* orthorhombic ZrTiNi4Si4 (Cmmm): PBE density of states N(E) averaged over approximately EF ± 0.2 eV 0.681 states/eV per atom
* trigonal MoSeTe (P-3m1), +1.5% biaxial strain parallel to (0001), zero out-of-plane strain: rev-vdW-DF2 mean nearest-neighbour distance 2.619 Å, shortest center-to-vertex distance in the Mo coordination polyhedron 2.563 Å, maximum distance from Mo to its first-shell neighbors 2.730 Å